Computed values

[HSE06+D3(BJ)] GaIn5Se6 (P3m1, no. 156), Ga_In^{×} (site 4 of 5), vs. pure elements, 36 atoms/cell (remark: doubtful: it includes the strain energy of another functional's geometry): formation energy = -0.02 eV
[B3PW91] Cu2Ba2SSe2 (P-1, no. 2): computed band gap = 2.41 eV
[HSE06 hybrid DFT] ZrSrGeO5 (C2/c, no. 15), Bi_Zr, 1 of 4 replaced: substitution energy = 8.84 eV
[DFT (PBEsol)] PdAg2F6 (P-31m), neutral F vacancy, 27-atom cell: computed gap between filled and empty levels = 0.194 eV, computed widest gap near the Fermi level = 0.304 eV
[rev-vdW-DF2] HZO (I4_1/a, no. 88), Zr_Hf^{×}, 24-site supercell: computed widest gap near the Fermi level = 4.233 eV, computed gap between filled and empty levels = 4.233 eV
[r²SCAN+rVV10] tetragonal PbTiO3 (P4mm), Au substituting for Ti, 1 in 8 (remark: doubtful: it relaxed to a cell whose proportions differ from the given one's by over 8%): computed widest gap near the Fermi level = 0.638 eV, computed gap between filled and empty levels = 0.315 eV
[optB88-vdW] IrV3Zr2 (R-3m, no. 166): density of states within about 0.4 eV of the Fermi level = 0.938 states/eV per atom
[r2SCAN meta-GGA] Zn3Mg3S4Se2 (P3m1, no. 156), P_S (site 3 of 4), 6.25% P-doped: lattice constant a = 3.967 Å, lattice constant c = 19.61 Å, mean distance from the doped site to its 4 nearest neighbours = 2.372 Å, change in volume per atom = 0.192 %
[HISS] Bi2CuTi4 (100) (I4/mcm, no. 140), 10.5 Å thick film: computed band gap = 0.00 eV
[MGGAC] CaIn2Ir4Sn4 (I-42m): computed band gap = 0.00 eV
[DFT (PBEsol)] Sr4Zn2As2BiSb (Cm): volume = 29.6 Å³/atom
[r2SCAN meta-GGA] Sr6CSeCl6 (P4/mmm, no. 123), C_Cl^{×} (site 1 of 3), 28-site supercell (remark: doubtful): largest spin moment on one atom = 0.768 μB
[HISS] MnPt3O8, sheet: computed widest gap near the Fermi level = 3.526 eV, computed gap between filled and empty levels = 3.526 eV, largest spin moment on one atom = 2.948 μB
[HSE06 hybrid DFT] Y2La16Mg9 (C2/m, no. 12), dopants close together (remark: doubtful: it includes the strain energy of another functional's geometry): interaction energy of the pair (negative for attraction) = 0.003 eV
[TM] AuCaAs (11-20) (P6_3mc, no. 186), 11.0 Å thick film: computed smallest direct gap = 0.614 eV
[DFT (PBEsol)] Ga4CoRuSc3 (P3, no. 143), V_Sc^{×}, 27-site supercell: density of states within about 0.4 eV of the Fermi level = 0.618 states/eV per atom